DFT results

a CuInP2S6-type monolayer of CuBiP2Se6 at the transition state of uniform polarization reversal (the polar form is taken with its dipole pointing up, doped by two symmetric gates, carriers at 300 K, atoms held fixed) was studied in DFT (LDA) (remark: not checked against measurements), where its electronic free energy relative to its polar form with 10×10¹³ holes per cm² equals -84.14 meV per 10-atom cell, its electronic free energy relative to its polar form with 3×10¹³ holes per cm² equals -6.5 meV per 10-atom cell, its electronic free energy relative to its polar form with 1×10¹³ holes per cm² equals 21.58 meV per 10-atom cell, its electronic free energy relative to its polar form with no carriers equals 36.78 meV per 10-atom cell, its electronic free energy relative to its polar form with 1×10¹³ electrons per cm² equals 39.21 meV per 10-atom cell and its electronic free energy relative to its polar form with 3×10¹³ electrons per cm² equals 38.59 meV per 10-atom cell.